Calculated properties

When As on Ge's site next to Bi on Ge's site in diamond-cubic Ge in Fd-3m is calculated with HSE, the magnetic moment (q = +2) is 0 μB and the magnetic moment (q = 0) is 0 μB.
We ran HSE on the strontium–zirconium complex (Sr_Hf–Zr_Hf) in ferroelectric orthorhombic hafnia (remark: the host may rearrange around Sr_Hf–Zr_Hf(+2)) and found that its magnetic moment (q = +2) is 2 μB.